Q: What does r2SCAN give for Li2MgGeO4 (space group C2221)?
A: The magnetic moment per atom is 0.00 μ_B/atom.

Q: What does r2SCAN give for orthorhombic Gd2LuNi3Pb3 (space group Amm2)?
A: The magnetic moment per atom is 1.61 μ_B/atom.